With HSE06 (relaxed in HSE06), we obtain for O interstitial in amorphous In-Ga-O (In:Ga = 1:2) (where the defect of charge 0 is a peroxide species, first O coordinated to Ga at 1.95 Å and In at 2.18 Å, second to In at 2.14 and 2.15 Å, E_F at the bottom of the conduction band, with respect to 1/2 O2) (remark: a learned potential made the glass; not checked against measurements, and a related check on crystals missed; one site in one model; includes a lasting rearrangement of the glass) a formation energy (charge -2) of -1.51 eV.
Calculations on a single Co adatom on Cu(111) with Mg in a quarter of its top layer with r2SCAN+rVV10 (remark: not checked against measurements; the added element's arrangement is assumed) yield a hopping diffusion barrier in the easiest direction of 0.703 eV.